Calculated properties

Compound; System; Method; Remark; Log10 of the forward rate constant in s⁻¹ (200 °C); Log10 of the forward rate constant in s⁻¹ (300 °C); Log10 of the forward rate constant in s⁻¹ (400 °C); Log10 of the backward rate constant in s⁻¹ (300 °C, per site at unit coverages); Log10 of the reaction probability per collision from the gas (300 °C, if the layer doesn't block it)
NH3(a) → NH2(a) + H(a) on the Rh(111) surface with a preadsorbed oxygen density of 11.9 atoms/nm²; 1.01 nm² cell; harmonic transition-state theory on r2SCAN+rVV10//rev-vdW-DF2; "the same calculation in rev-vdW-DF2 missed its lab check on clean surfaces' barriers; the slab's lower magnetic state isn't used"; -7.7; -4.0; -1.4; 8.4; -6.4